Calculated properties

1. Li4BaAs2 (R-3m), temperature: 300, doping: 20: r²SCAN's bands with HSE06+D3's correction to the gap (with spin-orbit coupling) calculated bandgap including spin-orbit coupling (negative if the bands overlap) 1.07 eV